DFT results

Compound & Symmetry & Functional & Remark & Result \\
\hline
La$_{6}$Sn$_{2}$SbSe$_{3}$ & C2/m & r2SCAN+rVV10 & - & 11 component of the elastic stiffness tensor in Voigt notation 135 GPa; 12 component of the elastic stiffness tensor in Voigt notation 22.0 GPa; 13 component of the elastic stiffness tensor in Voigt notation 20.7 GPa; 22 component of the elastic stiffness tensor in Voigt notation 101 GPa; 23 component of the elastic stiffness tensor in Voigt notation 57.6 GPa; 33 component of the elastic stiffness tensor in Voigt notation 100 GPa \\
Ba8Al10O5(BO3)12 & P-1 & r2SCAN & - & 44 component of the elastic stiffness tensor in Voigt notation 30.8 GPa; 55 component of the elastic stiffness tensor in Voigt notation 29.2 GPa; 66 component of the elastic stiffness tensor in Voigt notation 53.9 GPa; 14 component of the elastic stiffness tensor in Voigt notation 4.6 GPa; 15 component of the elastic stiffness tensor in Voigt notation 11.0 GPa; 16 component of the elastic stiffness tensor in Voigt notation -6.9 GPa \\
Sn$_{2}$SeS$_{3}$ & Pm & r2SCAN+rVV10 & - & 46 component of the elastic stiffness tensor in Voigt notation -0.9 GPa \\
Sr$_{2}$Bi$_{2}$Ti$_{2}$OF$_{2}$ & I4/mmm & r2SCAN & - & 11 component of the elastic stiffness tensor in Voigt notation 134 GPa; 12 component of the elastic stiffness tensor in Voigt notation 59.2 GPa; 13 component of the elastic stiffness tensor in Voigt notation 44.0 GPa; 33 component of the elastic stiffness tensor in Voigt notation 77.7 GPa; 44 component of the elastic stiffness tensor in Voigt notation 45.1 GPa; 66 component of the elastic stiffness tensor in Voigt notation 48.8 GPa \\
Fe-Pd-In compound Fe$_{2}$Pd$_{8}$In & C2/m & r2SCAN & - & 46 component of the elastic stiffness tensor in Voigt notation 2.5 GPa \\
magnesium zinc selenide (MgZnSe$_{2}$) & P3m1 & r2SCAN & elastically unstable & 11 component of the elastic stiffness tensor in Voigt notation 59.5 GPa; 12 component of the elastic stiffness tensor in Voigt notation 67.5 GPa; 13 component of the elastic stiffness tensor in Voigt notation 26.5 GPa; 33 component of the elastic stiffness tensor in Voigt notation 106 GPa; 44 component of the elastic stiffness tensor in Voigt notation -7.0 GPa; 14 component of the elastic stiffness tensor in Voigt notation -29.0 GPa \\
Dy-Ni-Al compound DyNiAl$_{2}$ & Cmcm & r2SCAN & - & 11 component of the elastic stiffness tensor in Voigt notation 187 GPa; 12 component of the elastic stiffness tensor in Voigt notation 62.5 GPa; 13 component of the elastic stiffness tensor in Voigt notation 86.5 GPa; 22 component of the elastic stiffness tensor in Voigt notation 144 GPa; 23 component of the elastic stiffness tensor in Voigt notation 51.8 GPa; 33 component of the elastic stiffness tensor in Voigt notation 173 GPa \\
Y$_{3}$ScCSb$_{2}$ & Immm & r2SCAN & - & 44 component of the elastic stiffness tensor in Voigt notation 23.3 GPa; 55 component of the elastic stiffness tensor in Voigt notation 28.6 GPa; 66 component of the elastic stiffness tensor in Voigt notation 59.7 GPa \\